Computed values

We ran HSE06 on a W atom occupying an Al lattice site (W(Al)) in aluminum nitride (defect charge +1, total spin 1, approximate point group C3v) and found that its integrated spin density summed over all Al sites is 0.15 electrons, its integrated spin density summed over all N sites is 0.40 electrons and its integrated spin density summed over all W sites is 1.45 electrons.

We ran DD-PBE0 on HSE06 geometries on a Nb atom occupying an Al lattice site (Nb(Al)) in alpha-aluminum oxide [R-3c] (charge state -1, total spin 3/2, approximate point group C3) and found that its integrated spin density summed over all Al sites is 0.10 electrons, its integrated spin density summed over all Nb sites is 2.21 electrons and its integrated spin density summed over all O sites is 0.69 electrons.